Simulation summary

crystal	method	ΔE vs. initial structure [eV]
HfO2: monoclinic HfO2 with 2 Ti and 2 H added, and 2 Hf removed, structure ecdf39	r2SCAN	-1.28
Si: silicon with 1 Li and 1 H added, and 1 Si removed, in charge state −2, structure 8063da	PBEsol	-0.55
BN: monolayer hexagonal BN with 2 C and 1 Si added, and 1 B and 1 N removed, structure 4ff41e	PBEsol	-2.00
Al2O3: α-Al2O3 with 1 F and 2 O added, in charge state −1, structure e72425	r2SCAN	-0.86
SiC: 4H-SiC with 3 Si added and 2 C removed, structure 8c64a4	PBEsol	-2.02
SiO2: α-quartz with 1 N and 1 O added, in charge state −2, structure 25f4a2	PBEsol	-0.66
WS2: monolayer WS2 with 4 O added and 1 S removed, structure 87910e	PBEsol	-5.06
GaAs: GaAs with 1 Te added and 3 As removed, in charge state −1, structure b41fa1	r2SCAN	-0.62